DFT results

At the HSEsol+SOC level, the (010) face of Al₅GaLa₂ (Amm2) (9.9 Å thin film) shows a computed band gap of 0.00 eV.

At the PBEsol level, FeRuTi₆ (I4/mmm) shows a computed band gap of 0.00 eV.

At the TPSS level, the (110) surface of SnGe2Se2Te (Cmc21) (17.1 Å film) shows a computed band gap of 0.88 eV.

At the HISS level, the (101̄0) face of IrPd₂Te₆ (P3̄1m) (18.5 Å thin film) shows a computed band gap of 0.00 eV.